Calculated properties

formula  space group  functional  result
ZrVO₄  P2/c, no. 13  derived from Berry phases for the Born charges (r²SCAN)  largest principal component of the Born dynamical charge on zirconium 6.17 e
Ca2SnO4  Pbam  HSE06 hybrid DFT  formation energy per atom -2.5 eV atom⁻¹